Calculated properties

MgTi<sub>2</sub>O<sub>4</sub> spinel [Fd-3m], Ni at the Ti position, 25% Ni
functional: v2-sregTM
remark: doubtful: a missing or small moment may come from starting with too little spin, or none
electronic DOS in a window of about ±0.4 eV centered on the Fermi energy: 0.496 states/eV per atom
spin polarisation in the vicinity of the Fermi level: -14.60 %
total spin magnetic moment of the cell: 1.861 μB

HfPt<sub>3</sub>Se<sub>5</sub>Te<sub>3</sub> [P3m1], neutral Se-site vacancy (site 2 of 5), 36-atom cell
functional: rVV10
electronic DOS in a window of about ±0.4 eV centered on the Fermi energy: 0.377 states/eV per atom

CdI2-type zirconium ditelluride, Re at the Zr position, 1 in 9
functional: optB86b-vdW
remark: doubtful
total spin magnetic moment of the cell: 1.41 μB

FeSeS [P2<sub>1</sub>/c], neutral interstitial S, 24-atom cell, from the pure elements
functional: LDA
remark: doubtful: it includes the strain energy of another functional's geometry
formation enthalpy: 3.56 eV

stannite-type Cu<sub>2</sub>CdSiTe<sub>4</sub>, Pd at the Cd position, 1 in 4
functional: r2SCAN
lattice parameter a: 6.130 Å
length of lattice vector c: 11.72 Å
avg. dopant–NN distance (4 neighbors): 2.657 Å
ΔV/V (per-atom volumes): -1.695 %

Mg2B [P-3m1]
functional: PET-MAD-S 1.6 (machine-learned potential)
elastic stiffness coefficient c<sub>44</sub>: 17.10 GPa
Hill-averaged Poisson ratio: 0.257
polycrystalline P-wave velocity: 7.170 km/s
transverse wave speed c<sub>T</sub> in a polycrystalline solid: 4.103 km/s
Θ<sub>D</sub> (elastic): 541.2 K

iron vanadate (FeVO<sub>4</sub>) [I-4m2], Zr at the vanadium position, 1 in 4
functional: PBEsol
lattice parameter a: 5.872 Å
length of lattice vector c: 8.118 Å
avg. dopant–NN distance (4 neighbors): 1.943 Å
ΔV/V (per-atom volumes): 3.167 %

Mg<sub>3</sub>Y<sub>2</sub>(110) surface [P4/mmm], 10.5 Å film
functional: r2SCAN
electronic DOS in a window of about ±0.2 eV centered on the Fermi energy: 1.000 states/eV per atom

Hf<sub>2</sub>TiPd<sub>2</sub>Ni<sub>2</sub>Sb<sub>4</sub> [P1], Cu at the Ni position (site 1 of 2), 1 in 6
functional: r2SCAN
substitution energy: 0.76 eV

Ga<sub>2</sub>S<sub>2</sub>Te [I4<sub>1</sub>md], Fe at the Ga position, 1 in 16
functional: HSE06
theoretical widest DOS gap near the Fermi level E<sub>F</sub>: 1.797 eV
theoretical energy gap between occupied and unoccupied states: 1.797 eV
total spin magnetic moment of the cell: 5 μB
largest atomic spin magnetic moment: 3.847 μB

ScIn<sub>2</sub>GaN<sub>4</sub>(010) surface [Cm], 8.0 Å film
functional: HSE06
remark: doubtful: the k-mesh, or the interpolation on it, may be too coarse
E<sub>vac</sub> − E<sub>VBM</sub>: 4.61 eV

TiSiSb(100) surface [P4/nmm], 10.8 Å film
functional: PBEsol
surface energy: 1.63 J/m^2

Y<sub>2</sub>Se<sub>2</sub>Te [Immm], P at the Te position, 1 in 7
functional: r2SCAN
lattice parameter a: 4.225 Å
cell parameter along the b axis: 5.648 Å
length of lattice vector c: 13.30 Å
avg. dopant–NN distance (4 neighbors): 2.932 Å
ΔV/V (per-atom volumes): -1.552 %

Zn<sub>2</sub>Sn<sub>2</sub>PAs<sub>3</sub> [C2], S at the P position, 1 in 4
functional: r2SCAN
lattice parameter a: 13.09 Å
cell parameter along the b axis: 5.833 Å
length of lattice vector c: 5.831 Å
avg. dopant–NN distance (4 neighbors): 2.541 Å
ΔV/V (per-atom volumes): 1.008 %

NbMo<sub>3</sub>Se<sub>6</sub>Te<sub>2</sub> [P3m1], neutral Mo-on-Se antisite defect (site 4 of 6), 36-atom cell, from the pure elements
functional: MS-B86bl
remark: doubtful: it includes the strain energy of another functional's geometry
formation enthalpy: 3.57 eV

dinickel silicide (Ni<sub>2</sub>Si) [Fm-3m], (111) surface, 15.2 Å film
functional: r2SCAN
surface energy: 1.53 J/m^2